Task: estimate the TPSS result for InAl5PAs5 (space group Cm).
Answer: calculated band gap Eg 1.5 eV

Q: What does DFT-PBEsol give for the (001) surface of NbGaF6 (space group Fm-3m) (4.5 Å film)?
A: The calculated direct band gap is 4.092 eV.

Task: estimate the rMS-RPBEl result for a neutral Te vacancy (site 2 of 4) in a sheet of WMo3Se4Te4 (72-atom cell) (remark: doubtful).
Answer: electron affinity χ 4.3 eV

Q: What does HISS give for the (100) surface plane of Ga2AlN2P (space group Imm2) (5.1 Å film)?
A: The calculated band gap Eg is 2.7 eV.

Q: What does DFT-PBEsol give for Li2BeGeSe4 (space group I-4)?
A: The B0 is 42 GPa.

Task: estimate the MS-PBEl result for the (11-20) surface plane of In3AlN3P (space group P3m1) (8.9 Å film).
Answer: VBM depth below vacuum 4.7 eV

Task: estimate the DFT (LDA) result for the (100) surface plane of ZrTiAg (space group P4/nmm) (10.4 Å film).
Answer: electron work function 3.2 eV

Task: estimate the DD-PBE0 result for the neutral V_H defect (site 1 of 2) in Rb2SiH5F (space group I4mm) (36-atom cell) (remark: doubtful).
Answer: calculated largest gap near EF 3.203 eV